First-principles data

* Ca$_2$ScCu$_9$ intermetallic (space group C2/m): r²SCAN+D3(BJ)-ATM atomic volume 15.0 A^3/atom